## beta′-MoO$_{3}$ (P2$_{1}$/c, no. 14), Cd incorporated on the Mo sublattice ($\mathrm{Cd_{Mo}}$) (4-fold site), on 1 of 8 sublattice sites
SCAN+rVV10 results
remark: doubtful: it includes the strain energy of another functional's geometry
energy of substitution: 11.32 eV

## Ge$_{2}$As$_{2}$Te$_{5}$ (P-3m1, no. 164), Bi incorporated on the As sublattice ($\mathrm{Bi_{As}}$), on 1 of 8 sublattice sites
rev-vdW-DF2 results
energy of substitution: -0.36 eV

## CuIrSc$_{2}$ (Fm-3m, no. 225), W incorporated on the Sc sublattice ($\mathrm{W_{Sc}}$), on 1 of 16 sublattice sites
r2SCAN results
energy of substitution: 2.44 eV

## Al$_{3}$In$_{5}$As$_{8}$ (Cm, no. 8), Zn incorporated on the Al sublattice ($\mathrm{Zn_{Al}}$) (site 2 of 3), on 1 of 6 sublattice sites
SevenNet-0 (machine-learned potential) results
energy of substitution: 0.42 eV

## ZrAg$_{3}$NaSe$_{4}$ (P-43m, no. 215), Pb incorporated on the Na sublattice ($\mathrm{Pb_{Na}}$), on 1 of 4 sublattice sites
HSE06 results
remark: doubtful: it includes the strain energy of another functional's geometry
energy of substitution: 3.28 eV

## Co$_{5}$RhTi$_{2}$ (I4/mmm, no. 139), Al incorporated on the Co sublattice ($\mathrm{Al_{Co}}$) (next to 8 Co and 4 Ti), on 1 of 20 sublattice sites
PET-OMat-S (machine-learned potential) results
energy of substitution: -0.78 eV

## Ni$_{2}$IrLa (R3m, no. 160), Fe incorporated on the Ir sublattice ($\mathrm{Fe_{Ir}}$), on 1 of 8 sublattice sites
PBEsol results
energy of substitution: 0.90 eV

## Ga$_{4}$InPt$_{3}$La$_{2}$ (C222, no. 21), Cd incorporated on the Ga sublattice ($\mathrm{Cd_{Ga}}$) (site 1 of 3), on 1 of 12 sublattice sites
rev-vdW-DF2 results
remark: doubtful: it includes the strain energy of another functional's geometry
energy of substitution: 1.19 eV

## Ba5SrMg4 (P4/mmm), Li substituting for Mg (site 1 of 2), 1 in 16
PBEsol results
energy of substitution: 0.20 eV

## Al$_{2}$Ag$_{2}$STe$_{3}$ (C2, no. 5), Sb incorporated on the S sublattice ($\mathrm{Sb_{S}}$), on 1 of 6 sublattice sites
HSE06 results
energy of substitution: 2.30 eV

## SiGe (Pmm2, no. 25), Mg incorporated on the Si sublattice ($\mathrm{Mg_{Si}}$) (site 3 of 5), on 1 of 16 sublattice sites
r2SCAN results
energy of substitution: 1.73 eV

## Al$_{3}$Cu$_{3}$Ti$_{2}$ (Pmmm, no. 47), In incorporated on the Al sublattice ($\mathrm{In_{Al}}$) (site 2 of 3), on 1 of 12 sublattice sites
PET-OMat-S (machine-learned potential) results
energy of substitution: 0.68 eV